First-principles data

HgCdTeSe (space group R3m, rhombohedral) by HSE06+D3 -> calculated band-gap energy 0.5 eV
Rb(As4O6)(BF4) (space group F-43m) by DD-RSH-CAM with spin-orbit coupling -> calculated E_g^dir − E_g (DD-RSH-CAM) 0.15 eV
barium aluminum tantalate (space group Fm-3m, cubic) by r2SCAN -> energy gain upon hole self-trapping 0.31 eV, position of the hole polaron level relative to the valence band edge 1.25 eV
MgGa2N2 (space group P3m1, trigonal) by HSE06 -> calculated lowest direct bandgap 2.18 eV
BaSrGeSi3 (space group Pnma, orthorhombic) by r2SCAN -> atomic volume 28 Å^3/atom
TlNbB2O6 (space group Pna2_1, orthorhombic) by derived from HSE06, and from the study of self-trapping (r2SCAN, with the carrier's self-interaction removed) -> calculated band gap E_g less the depth of the STH state 2.63 eV
MgZn2O3 (space group P2_1/c, monoclinic) by the study of doping limits (r2SCAN, against HSE06's band edges) -> n-type doping limit below the conduction band minimum -1.27 eV, p-type doping limit relative to the valence band maximum 0.44 eV
V6IrSn (space group Pm-3, cubic) by r2SCAN -> ΔH_f -0.3 eV atom⁻¹
YCu3I6 (space group P-31c, trigonal) by an estimate of Ce³⁺'s light (r2SCAN+U ΔSCF and a learned potential's force constants, scaled to measurement) -> estimated Ce³⁺ 5d→4f emission energy 2.78 eV
MnGa15As15Te (space group R3m), (10-11) surface by r2SCAN (remark: may be polar) -> surface energy γ 0.7 J/m2
La18InSn4VO36 (space group P3) by r2SCAN -> atomic volume 17 Å^3/atom
LiNi2Ge2 (space group P-3m1, trigonal), (11-20)-oriented surface by r2SCAN (remark: on (11−20), O next to Ge and Li, H to Ni) -> E_FS(H2O dissociation, adjacent fragments, r²SCAN) -0.77 eV
La12ThAl3N6 (space group P4/mmm, tetragonal) by r2SCAN -> energy relative to competing phases 28 meV per atom, total DOS at the Fermi energy 0.47 per eV per atom
Cu5O4(O2) (space group P-1, triclinic), (001)-oriented surface by r2SCAN+U+rVV10 -> surface energy γ 0.6 J/m2
Ba3SrSn2RuO10 (space group Cmc21), (111) surface by r2SCAN (remark: perhaps lowered by a distortion) -> surface energy γ 0.8 J/m2
K4HgCdTe2 (space group R-3m, rhombohedral) by r2SCAN+rVV10 -> shear modulus 12 GPa, Young's modulus E 29 GPa
LaBi7Se12 (space group P21/m) by r2SCAN+rVV10 -> ΔH_f -0.7 eV atom⁻¹
NaAl3 (space group P6_3/mmc, hexagonal), N_i center by r2SCAN -> interstitial nitrogen binding energy 1.44 eV, V(host + one N atom) − V(host) 3.0 Å3, change in total cell magnetisation on addition of one nitrogen atom 0.00 μB
Nd3NS3 (space group Pnma, orthorhombic) by HSE06 (remark: 4f levels left out) -> calculated band-gap energy 2.0 eV
Pd3Au3Zn2Al4 (space group P-3m1), (11-20) surface, slab: large by BEEF-vdW, on RPBE's structures -> BEEF-vdW hydrogen adsorption energy E_ads 0.28 eV, BEEF-vdW-computed energy of adsorption for CO -0.49 eV, hydrogen adsorption energy minus CO adsorption energy calculated with the BEEF-vdW functional 0.77 eV
HfNiSi (space group Pnma, orthorhombic) by r2SCAN -> root mean square Fermi velocity 2.59 10⁵ m/s, Drude plasma frequency for E ∥ a 1.02 eV, ω_p (E ∥ b) 1.22 eV, ħω_p,c 1.08 eV
Na2LiSn3N3 (space group Cmc2_1, orthorhombic) by r2SCAN+rVV10 -> density 4.97 g/cm3, energy relative to competing phases 24 meV per atom, energy of cohesion 3.43 eV atom⁻¹
Ag2Nb3S6 (space group Cmc2_1, orthorhombic) by r2SCAN -> atomic volume 20 Å^3/atom
TlBaCaY(C2O4)4·8H2O (space group C2) by r2SCAN+rVV10 -> atomic volume 11 Å^3/atom